First-principles data

Formula	Space group	Case	Theory	Remark	Result
β-Si3N4(0001) with 6.0 NH2 and 6.0 NH per nm², after adding 5.3 HCl per nm²	-	one impact of a neutral 25 eV Ar atom, incident along the normal, on a line that passes 1.56 Å from Cl 2.5 Å above the top and 0.60 Å from H 0.7 Å above the top, slab at 0 K	r²SCAN+rVV10 on r²SCAN geometries	not checked against measurements; a longer run might end differently; one trajectory, not a mean	energy of the relaxed post-impact slab and all outgoing species at rest, relative to the initial slab plus the isolated projectile 0.47 eV
HfB<sub>2</sub>	P6/mmm	Be diffusing by the vacancy mechanism, substitutional on the Hf site, paired with V_Hf	PBEsol on r²SCAN geometries	not checked against measurements; may not be converged with the cell's size	vacancy–solute binding energy, positive for attraction 0.07 eV
monoclinic HfO<sub>2</sub>(001) slab supported on non-crystalline SiO<sub>2</sub>	-	O atom (bonded to 1 H at 0.97 Å and 2 Si at 1.71 to 1.76 Å; bonded to the added H; 2.4 Å into the amorphous SiO2 from the interface) at interstitial H (charge +1; 3.3 Å into the amorphous SiO2 from the interface) in a stack	PBEsol ΔSCF on HSE06 geometries	atoms' shifts narrowly missed their lab check; one small model of the interface	O 1s binding energy shift with respect to the same atom without the defect 3.83 eV; contribution of initial-state effects to the oxygen 1s XPS shift compared with the same atom without the defect 3.53 eV; final-state contribution to the O 1s core-level shift relative to the same atom without the defect 0.30 eV
ordered Hf<sub>0.5</sub>Zr<sub>0.5</sub>O<sub>2</sub>	P2<sub>1</sub>	Pt interstitial, chemically ordered alloy	HSE06 hybrid DFT	-	shortest Pt–O separation, defect charge +4 1.96 angstrom; shortest Pt–O separation, defect charge +2 1.95 angstrom; shortest Pt–O separation, defect charge 0 2.01 angstrom